compound  space group  functional  lowest optical phonon at the zone centre (negative if imaginary) [cm⁻¹]
Ga2Al2B3As7  R3m  MACE-MPA-0 (machine-learned potential)  34.38